| Crystal | Symmetry | System | Theory | Remark | Substitutional energy [eV] |
|---|---|---|---|---|---|
| PbCdTe2 | R-3m | Cl replacing Te (Cl(Te)), sublattice concentration 1/14 | PET-OMat-S (machine-learned potential) | - | -1.29 |
| trirubidium arsenide | P63/mmc | S replacing As (S(As)), sublattice concentration 1/6 | SCAN | doubtful: it includes the strain energy of another functional's geometry | -1.43 |
| Hf2Ti5N7 | P-1 | Bi replacing Ti (Bi(Ti)) (site 3 of 3), sublattice concentration 1/10 | PET-OMat-S (machine-learned potential) | - | 7.89 |
| beta-LiAl | Fd-3m | In substituting for Li, 1 in 16 | r2SCAN+D4 | - | 1.32 |
| SnGe7 | Amm2 | Tl replacing Sn (Tl(Sn)), sublattice concentration 1/4 | DFT (PBE) | - | 1.01 |
| Ag2S | Cmcm | Br substituting for S, under -2.4% of biaxial strain in the (001) plane, 1 in 8 | PBE+D3(BJ) | doubtful: it includes the strain energy of another functional's geometry | 1.14 |
| HfZr3C4 | Cmmm | Mo replacing Hf (Mo(Hf)), doped at 1 in 4, biaxially strained by -2.4% in the (110) plane | r2SCAN meta-GGA | - | 2.01 |
| WMoSe4 | - | Sb replacing Se (Sb(Se)) (next to 2 Mo and 1 W) in a sheet, sublattice concentration 1/24 | r2SCAN meta-GGA | - | 2.23 |
| Hf8C5 | R-3m | N replacing C (N(C)) (site 3 of 3), sublattice concentration 1/10 | MACE-MPA-0 (machine-learned potential) | - | -1.86 |
| Nb6BiSb | Pm-3 | In substituting for Sb, 1 in 4 | PET-MAD-S 1.6 (machine-learned potential) | - | 1.11 |
| GeC7 | P-43m | B replacing Ge (B(Ge)), sublattice concentration 1/8 | DFT (PBEsol) | doubtful: it includes the strain energy of another functional's geometry | -4.47 |
| cubic strontium difluoride | Fm-3m | In replacing Sr (In(Sr)), sublattice concentration 1/8 | PBE+D3 | doubtful: it includes the strain energy of another functional's geometry | 5.98 |
| SrCu4As2 | R-3m | Lu replacing Sr (Lu(Sr)), sublattice concentration 1/4 | r2SCAN meta-GGA | - | 0.41 |
| ZrSeF2 | P4/mmm | Nb replacing Zr (Nb(Zr)), sublattice concentration 1/8 | MACE-MPA-0 (machine-learned potential) | - | 3.13 |
| tellurium(I) iodide | - | Cl replacing I (Cl(I)) (2-fold site) in a sheet, sublattice concentration 1/16 | SevenNet-l3i5+D3(BJ) (machine-learned potential) | - | -0.27 |
| In2GaAlSb4 | P3m1 | Pb substituting for In (site 1 of 2), under -2.4% of biaxial strain in the (0001) plane (on the ordered crystal's own axes), 1 in 8 | r2SCAN meta-GGA | - | 1.17 |
| CaZnF4 | Cmmm | Ag substituting for Ca, 1 in 4 | DFT (PBEsol) | - | 8.66 |
| NbMoSe3Te | P3m1 | Fe substituting for Nb, 1 in 4 | r2SCAN+rVV10 | - | 1.75 |
| Nb8N5 | Cmmm | W replacing Nb (W(Nb)) (4-fold site), sublattice concentration 1/16 | DFT (PBE) | - | 1.42 |
| TiGeSi | F222 | Al replacing Ge (Al(Ge)), sublattice concentration 1/12 | DFT-LDA | doubtful: it includes the strain energy of another functional's geometry | 0.08 |
| Bi2Sb2STe5 | Cm | Mg replacing Sb (Mg(Sb)) (site 1 of 2), sublattice concentration 1/6 | PBE+D3(BJ) | - | -0.92 |
| ZrOsP | P31m | As substituting for P (next to 6 Os and 3 Zr), 1 in 9 | r2SCAN meta-GGA | - | 0.95 |
| zinc-blende indium monoarsenide | F-43m | P replacing As (P(As)), sublattice concentration 1/16 | MACE-MPA-0 (machine-learned potential) | - | 0.02 |
| CsCdBr3 | P63/mmc | Ag substituting for Cd, 1 in 6 | DFT-LDA | doubtful: it includes the strain energy of another functional's geometry | 1.96 |